compound	space group	case	method	remark	result
Hf₃TiS₅Se₃	Cm	nanosheet, 2 ML	mBEEF	-	hole eff. mass (directional harmonic avg.) 0.249 m0
Sb₄TeSe₃Br₄	P3m1	-	r²SCAN	-	hole eff. mass (directional harmonic avg.) 0.866 m0
CsCdAs	P4/nmm	-	r²SCAN	-	hole eff. mass (directional harmonic avg.) 0.463 m0
Cs₂Cd₂SPo₂	C2/m	-	BLYP	-	hole eff. mass (directional harmonic avg.) 0.400 m0
CaAgTeI	C2/m	-	r²SCAN+D3(BJ)	-	hole eff. mass (directional harmonic avg.) 0.561 m0
CsKScInO4	P-1	-	PBEsol	doubtful	hole eff. mass (directional harmonic avg.) 1.002 m0
PtTeSe₄	P1̄	nanosheet, 2 ML	r²SCAN+D3(BJ)	-	hole eff. mass (directional harmonic avg.) 0.698 m0
AlGa₅Si₆P₆	Cm	-	BEEF-vdW	-	hole eff. mass (directional harmonic avg.) 0.274 m0; ΔE_mix vs. R3m AlSiP and R3m GaSiP -2.668 meV/atom
Zn₄SSeTe₂	I4̄2m	-	r²SCAN	-	hole eff. mass (directional harmonic avg.) 0.269 m0
In₂Ti₂O₇	C2/m	-	MS-B86bl	doubtful	hole eff. mass (directional harmonic avg.) 1.355 m0
SiBiTe₃	P3̄1m	nanosheet, 1 monolayer	LDA	-	hole eff. mass (directional harmonic avg.) 0.801 m0
SnGeS₃	P2₁/c	-	r²SCAN+rVV10	-	hole eff. mass (directional harmonic avg.) 0.709 m0
CoCl₃ (cobalt(III) chloride)	C2/m	nanosheet, 1 monolayer	r²SCAN+rVV10	-	hole eff. mass (directional harmonic avg.) 4.004 m0
Ta₃TeI₇	P6₃mc	-	r²SCAN+D3(BJ)	doubtful	hole eff. mass (directional harmonic avg.) 3.616 m0
Rb₂MnHgCl₆	Fm3̄m	-	r²SCAN	not the ground state; doubtful	hole eff. mass (directional harmonic avg.) 0.569 m0
Cd₄HgSeTe₄	P1	-	LDA	-	hole eff. mass (directional harmonic avg.) 0.090 m0